First-principles data

Calculations on diffusion of the Ti self-interstitial along the (113) twin boundary in C54 TiSi2 (with a the shortest axis and c the longest) with RPBE (remark: not checked against measurements) yield a defect segregation energy with respect to bulk TiSi₂ (negative = bound) of -2.87 eV.
Calculations on diffusion of the Si vacancy along the coincidence interface of C54 TiSi2(001) with Ru(0001) (matched at 1:3 surface cells, rotated by 29.9°, Ru strained by 2% and 1.4%, with a the shortest axis and c the longest) with r2SCAN (remark: this method missed its lab check; an idealized interface) yield a defect segregation energy with respect to bulk TiSi₂ (negative = bound) of -0.59 eV.
With RPBE, we obtain for diffusion of the Ti vacancy along the coincidence interface of C54 TiSi2(001) with Si-terminated 3C-SiC(111) (3:7 surface cell match, 10.7° rotation, SiC strained by 1.6% and 1%, a < b < c setting) (remark: the same calculation in r2SCAN missed its lab check; an idealized interface; may depend on the cell's width) a defect segregation energy with respect to bulk TiSi₂ (negative = bound) of -1.93 eV.